Simulation summary

α-cristobalite SiO2(101) surface with 4.9 single silanol groups per nm², gain peak (mostly the symmetric C-H stretch of CH2 bonded to two C; the lower in wavenumber of 2 such) in the infrared difference spectrum (after less before, reacting groups only, field normal to the surface, 20 cm-1 line width) of the step O-H* + Ir(EtCp)(cod) → O-Ir(cod)* + EtCpH (cod = 1,5-cyclooctadiene), cell area 1.6 nm² by r²SCAN+rVV10 (remark: such values missed their lab check in r2SCAN+rVV10; the product may have lower forms) => harmonic frequency ω 2989 1/cm